Simulation summary

* Pd2AsTe (P21/c), (001) surface, 8.6 Å film: HSE density of states within about 0.2 eV of the Fermi level 0.306 states/eV per atom
* (110) post-perovskite CaIrO₃ surface, 9.0 Å film: GAM (remark: doubtful) density of states within about 0.2 eV of the Fermi level 0.493 states/eV per atom, largest spin moment on one atom 0.026 μB
* Sc₃Te₂S₂ (C2/m, no. 12): HSE12s density of states within about 0.2 eV of the Fermi level 0.253 states/eV per atom
* (110) Zr₈Au surface (I4/mmm, no. 139), 13.5 Å film: HSE density of states within about 0.2 eV of the Fermi level 1.113 states/eV per atom
* FeCoZn, (110)-oriented film, about 10 Å thick, with Ir for the outermost Co: GGA-PBEsol density of states within about 0.2 eV of the Fermi level 0.703 states/eV per atom, spin polarisation near the Fermi level -24.04 %, largest spin moment on one atom 2.627 μB
* TiTaWAl, (110)-oriented film, about 12 Å thick, with Cu for the outermost Al: WC density of states within about 0.2 eV of the Fermi level 0.743 states/eV per atom
* (112̄0) BaMgPdAl surface (R3m, no. 160), 11.2 Å film: LDA density of states within about 0.2 eV of the Fermi level 0.789 states/eV per atom
* (010) Pt₄Pd₃ surface (Immm, no. 71), 5.9 Å film: HSE density of states within about 0.2 eV of the Fermi level 1.187 states/eV per atom
* Hf2SeTe3 (Pm), sheet, 1 layer: rVV10 density of states within about 0.2 eV of the Fermi level 0.207 states/eV per atom
* Ag₃Cu, (0001)-oriented film, about 9 Å thick, with Mg for the outermost Ag: TM density of states within about 0.2 eV of the Fermi level 0.330 states/eV per atom
* ZrTiC (C2/m, no. 12): r²SCAN density of states within about 0.2 eV of the Fermi level 0.642 states/eV per atom
* Hf₄ZrRh (P4/mmm, no. 123): GGA-PBEsol density of states within about 0.2 eV of the Fermi level 1.033 states/eV per atom, shear modulus (Hill average) 50.87 GPa, Young's modulus (Hill average) 134.5 GPa, elastic constant C11 205.1 GPa, elastic constant C12 84.05 GPa, elastic constant C13 105.0 GPa
* HfIr2In (I4/mmm): r²SCAN density of states within about 0.2 eV of the Fermi level 0.210 states/eV per atom, mean Fermi velocity 9.293 10⁵ m/s
* (110) Mn₂NiAl₃ surface (P4/mmm, no. 123), 7.8 Å film: HISS density of states within about 0.2 eV of the Fermi level 0.294 states/eV per atom, spin polarisation near the Fermi level -13.03 %, largest spin moment on one atom 4.235 μB
* (010) Ca₂MnBiO₆ surface (C2/m, no. 12), 8.3 Å film: GGA-PBEsol (remark: not the ground state) density of states within about 0.2 eV of the Fermi level 0.281 states/eV per atom, spin polarisation near the Fermi level 63.82 %, largest spin moment on one atom 2.590 μB
* Mg₃PtAu₂ (P4/mmm, no. 123): r²SCAN density of states within about 0.2 eV of the Fermi level 0.302 states/eV per atom
* (100) LaPdSn₂ surface (Cmcm, no. 63), 9.0 Å film: HSE density of states within about 0.2 eV of the Fermi level 0.399 states/eV per atom
* Au3In2Sb (Cmcm), (010) surface, 7.4 Å film: r²SCAN (remark: doubtful) density of states within about 0.2 eV of the Fermi level 0.485 states/eV per atom
* Ba₂Pt₆SiAs (R3̄m, no. 166): HSE density of states within about 0.2 eV of the Fermi level 0.335 states/eV per atom
* (101̄0) IrCo₂NiGa₄ surface (R3̄m, no. 166), 3.6 Å film: vdW-DF-C09 density of states within about 0.2 eV of the Fermi level 1.076 states/eV per atom, spin polarisation near the Fermi level -46.38 %, largest spin moment on one atom 1.186 μB
* V8Au (I4/mmm), (110) surface, 12.5 Å film: r2SCAN+SOC density of states within about 0.2 eV of the Fermi level 1.246 states/eV per atom
* (110) ZrPdIn₂ surface (P4/mmm, no. 123), 9.1 Å film: GGA-PBEsol density of states within about 0.2 eV of the Fermi level 0.629 states/eV per atom
* (110) SrLaAu₃ surface (Cmcm, no. 63), 7.9 Å film: r²SCAN density of states within about 0.2 eV of the Fermi level 0.575 states/eV per atom
* (101̄1) TaCo₆Si₆ surface (P6/mmm, no. 191), 7.3 Å film: r²SCAN density of states within about 0.2 eV of the Fermi level 0.625 states/eV per atom
* CaTi2N3 (Immm), (010) surface, 10.3 Å film: LDA density of states within about 0.2 eV of the Fermi level 0.354 states/eV per atom
* (110) Sn₂MnTe₄ surface (C2/m, no. 12), 11.7 Å film: HSE density of states within about 0.2 eV of the Fermi level 0.363 states/eV per atom, spin polarisation near the Fermi level -1.48 %, largest spin moment on one atom 4.356 μB
* (100) YNbN₂ surface (Pnma, no. 62), 14.0 Å film: AM05 density of states within about 0.2 eV of the Fermi level 0.343 states/eV per atom
* Ti₂Sn₃S₆Se₄ (C2/m, no. 12), 2D form, 2 layers: vdW-DF-cx density of states within about 0.2 eV of the Fermi level 0.183 states/eV per atom
* Zr₂SeTe₃ (Pm, no. 6), 2D form, 1 layer: HSE06+D3(BJ) density of states within about 0.2 eV of the Fermi level 0.066 states/eV per atom
* (100) MnAg₃S₄ surface (I4̄2m, no. 121), 14.0 Å film: TASK density of states within about 0.2 eV of the Fermi level 0.366 states/eV per atom, spin polarisation near the Fermi level 84.50 %, largest spin moment on one atom 3.439 μB
* (110) Zr₅TiZn₄ surface (P4/mmm, no. 123), 4.6 Å film: r²SCAN density of states within about 0.2 eV of the Fermi level 0.870 states/eV per atom
* (100) MgLa₂ surface (Cmcm, no. 63), 7.6 Å film: r²SCAN density of states within about 0.2 eV of the Fermi level 1.114 states/eV per atom